Simulation summary

F/Si(100)-(2×1) (1 ML, one F per dimer atom), surface Si atom (bonded to F and 2 Si, and to O of the adsorbate; 1.4 Å below the adsorbate-free surface's top heavy atom) beside reacted CoCp(CO)2 (inserted into a surface Si-Si bond), coverage 0.85 per nm² by HSE06 ΔSCF on r2SCAN+rVV10 geometries (remark: its lab check passed, but had no case like this; other products may be lower) -> core-level Si 2p3/2 binding energy (from the vacuum level of the adsorbate-free surface, calibrated to one measured line) 107.62 eV, core-level Si 2p3/2 binding-energy shift (relative to the substrate's own line) 1.89 eV